Computed values

Compound & System & Method & Remark & E$_{TS}$ relative to neutral DB + NH$_3$(g) [eV] \\
\hline
a Si dangling bond (backed by two O and one Si) near the interface of SiO2 on Si(110) & 1.4 Å into the amorphous SiO2 from interface 1, total charge 0, reaction: Si• + NH3 → Si-NH2 + H & LC-ωPBE & one path at one site in one model; the bonds that change differ from those named; the released atom ends up bonded, not free; only one step of a longer route, starting from an intermediate; not checked against measurements & 0.57 \\